Q: What does r²SCAN+U+rVV10 give for Cr2 Ni1 O6 Zr1 in P2/c?
A: The calculated density is 5.83 g/cm³ and the decomposition energy ΔE_d (compound minus competing phases) is 43 meV atom⁻¹.

Q: What does DFT (r2SCAN) give for Au1 Ga3 Pt1 Zn1 in P4/nmm?
A: The calculated density is 10.30 g/cm³, the decomposition energy ΔE_d (compound minus competing phases) is 8 meV atom⁻¹, the E_coh is 3.58 eV atom⁻¹ and the DOS(E_F) is 0.33 per eV per atom.

Q: What does DFT (r2SCAN) give for Co3Si5 in R-3m?
A: The calculated density is 5.52 g/cm³, the decomposition energy ΔE_d (compound minus competing phases) is 12 meV atom⁻¹, the E_coh is 5.10 eV atom⁻¹ and the DOS(E_F) is 0.19 per eV per atom.

Task: estimate the DFT (r2SCAN) result for N5 Ti3 Y1 in Cmcm.
Answer: calculated density 5.23 g/cm³, decomposition energy ΔE_d (compound minus competing phases) 19 meV atom⁻¹, E_coh 6.45 eV atom⁻¹ and DOS(E_F) 0.02 per eV per atom